{"compound": "Li–Xe pair (neutral atoms, isolated)", "system": "lowest electronic state found, relative to the separated-atom limit", "method": "scalar-relativistic Hartree-Fock", "remark": "not checked against measurements", "interaction potential at an internuclear distance of 2.4 Å [eV]": 0.649, "interaction potential at an internuclear distance of 2.6 Å [eV]": 0.431, "interaction potential at an internuclear distance of 2.8 Å [eV]": 0.315, "interaction potential at an internuclear distance of 3 Å [eV]": 0.244, "interaction potential at an internuclear distance of 3.25 Å [eV]": 0.183, "interaction potential at an internuclear distance of 3.5 Å [eV]": 0.136}
{"compound": "an isolated pair of neutral Co and Pb atoms", "system": "lowest electronic state found, relative to the separate atoms", "method": "scalar-relativistic r2SCAN", "remark": "not checked against measurements", "interaction potential at an internuclear distance of 0.8 Å [eV]": 481.3, "interaction potential at an internuclear distance of 0.9 Å [eV]": 297.5}